First-principles data

cubic CrRbCs$_2$F$_6$ [Fm$\bar{3}$m]
functional: PBEsol
remark: doubtful: the cell and its end members may not have kept one structure
energy of mixing from Rb3CrF6 and Cs3CrF6 in the Fm-3m structure: -29.90 meV/atom

cubic CrRb$_2$CsF$_6$ [Fm$\bar{3}$m]
functional: r2SCAN+rVV10
remark: doubtful: the cell and its end members may not have kept one structure
energy of mixing from Rb3CrF6 and Cs3CrF6 in the Fm-3m structure: 55.90 meV/atom